Calculated properties

| compound | space group | case | theory | result |
|---|---|---|---|---|
| CsGeCl3 | R3m | - | PET-OMAD-S (machine-learned potential) | volume 29.8 Å³ per atom |
| GaAlN2 | P3m1 | -1% biaxial strain in the (0001) plane | HSE06@PBE | theoretical band gap 3.90 eV |